First-principles data

r2SCAN+rVV10 gives Ag3TeI (Pmm2, orthorhombic) an energy of formation of 0.0 eV/atom.